Computed values

Cu<sub>Zn</sub> (next to 1 Ca, 1 Pd and 12 Zn) in CaPdZn<sub>11</sub> (space group P-1, #2) (1/22 substitution) was studied in r²SCAN, where its density of states within about 0.4 eV of the Fermi level equals 0.318 states/eV per atom.